Computed values

[rev-vdW-DF2] one Sb-for-Si substitution 1.5 Å deep in CoSi2(111) with Si termination (remark: metastable, as the impurity lies lower away from the site): Sb z-coordinate relative to the top atoms of the clean slab (positive towards vacuum) = -1.40 angstrom, off-centre displacement of the antimony atom = 0.06 angstrom, distance between Sb and the closest Co atom = 2.41 angstrom, distance between Sb and the closest Si atom = 2.75 angstrom, Bader charge of the antimony atom = 0.34 e, maximum relaxation distance of any host atom = 0.20 angstrom
[rev-vdW-DF2] atomic manganese at the coherent boundary between (111)-oriented Cu and two-layer h-BN, one solute per 0.66 nm² of interface, lattice-matched at 1:1 surface cells with a 0° twist, mismatch strain of 0.7% and 0.7% taken up by BN (remark: the same calculation in r2SCAN missed its lab check; an idealized interface, with no sites tried inside the BN): Rice-Wang strengthening energy per solute atom (positive = strengthening, negative = embrittling), solute remaining on the Cu surface = -0.02 eV
[transition-state theory on r2SCAN+rVV10] a-HfO2 with a surface OH coverage of 6.7 per nm², reaction OH* + Hhfac → hfac* + H2O (Hhfac = hexafluoroacetylacetone (enol)), A = 1.19 nm², P = 10 Pa (remark: this method missed its lab check on sticking probabilities; one patch of a glass that a learned potential made; other bonds change too; with estimated vibrations): log10 of the rate constant of the reverse reaction in s⁻¹ at 250 °C = 5.8
[r2SCAN ΔSCF on r2SCAN+rVV10 geometries] amorphous InGaZnO4 with 6.9 OH per nm², surface Ga atom (bonded to 4 O, and to Cl of the adsorbate; 2.0 Å below the adsorbate-free surface's top heavy atom) beside intact adsorbed AlCl3, coverage 0.86 per nm² (remark: its lab check passed, but had no case like this; one small patch, and a learned potential made the glass; the surface is metastable, as it has a lower form; a bond of the surface opens): Ga 2p3/2 binding energy shift relative to the substrate peak = 1.03 eV, initial-state component of the Ga 2p3/2 binding energy shift with respect to the substrate line = 0.84 eV, final-state component of the Ga 2p3/2 CLS (referenced to the substrate line) = 0.19 eV